First-principles data

We ran transition-state theory with Eckart tunneling on PBE0-D3(BJ)//ωB97X-D3(BJ) on the gas-phase silylation Ni(tmeda)Cl2 + SiH4 → Ni(tmeda)(SiH3)Cl + HCl (tmeda: tetramethylethylenediamine) (remark: not checked against measurements; needs a change of spin, so may be far slower) and found that its log10 k$_{HPL}$ (triplet pathway, T = 100 °C, k in cm³/molecule/s) is -32.3, its log10 k$_{HPL}$ (triplet pathway, T = 200 °C, k in cm³/molecule/s) is -28.3, its log10 k$_{HPL}$ (triplet pathway, T = 300 °C, k in cm³/molecule/s) is -25.6 and its log10 k$_{HPL}$ (triplet pathway, T = 400 °C, k in cm³/molecule/s) is -23.7.